Calculated properties

Task: estimate the r2SCAN with independent particles and HSE06's gap, at 589 nm result for TaBO4 (I41/amd).
Answer: RI at 589 nm 2.13